Simulation summary

We ran r²SCAN+rVV10 on the reaction Zr(THF)* + 4 F* → Zr vacancy + ZrF4(THF)(g) at a top Zr atom (originally bonded to 6 F; already out on the surface, 6.4 Å from its lattice site) on F-terminated m-ZrO₂(1̄11) (18.0 F nm⁻²) (1.33 nm² supercell with the surface rebuilt) (remark: not checked against measurements; includes a rearrangement of the surface; the surface has many rebuilt forms, and lower ones may exist; the surface is metastable, as it has a lower form) and found that its E_des of the etch product is 3.08 eV.

We ran ωB97M-V//r²SCAN+rVV10 on the reaction Mn(PEt3)2* + 2 Cl* → Mn vacancy + MnCl2(PEt3)2(g) at a top Mn atom (originally bonded to 5 Cl) on (101̄4) MnCl₂ surface (1.58 nm² surface cell) (remark: not checked against measurements; a state may be metastable) and found that its E_des of the etch product is 2.62 eV.

We ran ωB97M-V//r²SCAN+rVV10 on the reaction AlCl3(NMe3)2* + 3 H* (on O) → Al vacancy holding 3 H + AlCl3(NMe3)2(g) at a top Al atom (originally bonded to 3 O) on Al₂O₃(0001) (α phase, bare surface) (1.37 nm² surface cell) (remark: not checked against measurements; a state may be metastable) and found that its E_des of the etch product is 1.93 eV.

We ran HSE06-D3(BJ)//r²SCAN+rVV10 on the reaction Zr(dmae)2* + 2 F* → ZrF2(dmae)2(g) (dmae = 2-dimethylaminoethoxide) at the added Zr atom (originally bonded to 6 F) on (100) surface of β-ZrF₄ with one ZrF₄ unit added (1.54 nm² surface cell) (remark: not checked against measurements) and found that its E_des of the etch product is 3.10 eV.

When the reaction PdH* + Cl* → Pd vacancy + PdHCl(g) at a top Pd atom (originally bonded to 4 Cl) on α-PdCl₂(110) (1.55 nm² surface cell) is calculated with HSE06-D3(BJ)//r²SCAN+rVV10 (remark: not checked against measurements), the E_des of the etch product is 4.61 eV.

When the reaction Co(THF)* + 2 Cl* → CoCl2(THF)(g) at the added Co atom (originally bonded to 4 Cl) on CoCl₂(101̄4) with a single CoCl₂ unit added (1.49 nm² surface cell) is calculated with r²SCAN+rVV10 (remark: not checked against measurements), the E_des of the etch product is 1.76 eV.

We ran HSE06-D3(BJ)//r²SCAN+rVV10 on the reaction Al(C2H5)3* → Al vacancy + Al(C2H5)3(g) at a top Al atom (originally bonded to 6 F) on α-AlF3(01-12) at its sixfold site (1.92 nm² cell) (remark: not checked against measurements; a state may be metastable) and found that its E_des of the etch product is 2.78 eV.

We ran HSE06-D3(BJ)//r²SCAN+rVV10 on the reaction Ga(C2H5)3* → Ga(C2H5)3(g) at the added Ga atom (originally bonded to 6 F) on GaF₃(011̄2) with a single GaF₃ unit added (2.01 nm² surface cell) (remark: not checked against measurements; a state may be metastable) and found that its E_des of the etch product is 2.20 eV.